First-principles data

1. monoclinic K2Zr2S5 (C2/m, no. 12): the learned potential PET-MAD, at its own relaxed structure and not DFT's formation energy ΔEf with structures relaxed and evaluated by a machine-learned interatomic potential -1.749 eV/atom, formation energy with respect to competing phases, with relaxations and energies from the same ML interatomic potential 21 meV/atom